{"formula": "B₃S₆Sb", "sg": "R3", "xc": "r²SCAN+rVV10", "formation energy from the elements [eV/atom]": -0.36}
{"formula": "BiO₂Rb(110) surface", "sg": "C2/c", "xc": "r²SCAN", "E_surf [J/m²]": 0.26}